Calculations on polar orthorhombic (Pca21) Hf0.5Zr0.5O2 with Sn on 6.25% of the cation sites (ε = -2% (biaxial), (111) film, Hf15Zr15Sn2O64 SQS supercell, uniform P reversal, spacer and polar layers trading places) with GGA-PBEsol (remark: the same calculation in r2SCAN+rVV10 missed its lab check; real films switch at far lower fields) yield an intrinsic coercive field from the maximum slope of the switching path, forward of 10.9 MV/cm and an intrinsic coercive field for backward switching, from the steepest slope of the energy path of 10.4 MV/cm.
Calculations on the reaction NH2(surface) + 1/2 F2(g) → F(surface) + 1/2 N2(g) + H2(g) on β-Si3N4(10-10) with 4.5 NH2 and 4.5 NH per nm², after replacing 1.5 NH2 per nm² by F (1.32 nm² cell) with RPBE//r2SCAN+rVV10 (remark: not checked against measurements) yield an integral reaction energy at this coverage, averaged from zero coverage of -3.09 eV.